Calculated properties

With r2SCAN+U, we obtain for Fe2GaCrO6 [Pna21, no. 33] a density of 5.23 g/cm³ and a decomposition energy ΔEd (compound minus competing phases) of 4 meV atom⁻¹.

With DFT (r2SCAN), we obtain for HfV2C [I4/mmm, no. 139] a density of 8.88 g/cm³, a decomposition energy ΔEd (compound minus competing phases) of 65 meV atom⁻¹, an E_coh per atom of 6.31 eV atom⁻¹ and a D(EF) of 0.77 per eV per atom.